Calculated properties

We ran r2SCAN+rVV10 on calcium lead tungsten oxide (CaPb2WO6) (P2_1/c, monoclinic) and found that its mean atomic volume is 14.0 Å³ per atom.